Simulation summary

crystal	system	theory	remark	ETS − E(gas-phase reactant) [eV]
decomposition of adsorbed (CH₃)₂NNH₂ to adsorbed N(CH₃)₂ and adsorbed NH₂ on Rh(111) with 6.0 preadsorbed Cl atoms per nm²	1.01 nm² surface supercell	r2SCAN+rVV10//rev-vdW-DF2	the same calculation in rev-vdW-DF2 missed its lab check on clean surfaces' barriers; the layer rearranges into a higher form than its reference, and a lower one may exist; any barrier to entering the layer is left out; the slab's lower magnetic state isn't used	-0.87
N₂H₄* dissociation to NH₂NH* + H* on C₆H₆/Mo(321) with 1.2 C₆H₆ species/nm²	1.67 nm² surface supercell	RPBE//rev-vdW-DF2	any barrier to entering the layer is left out	-0.36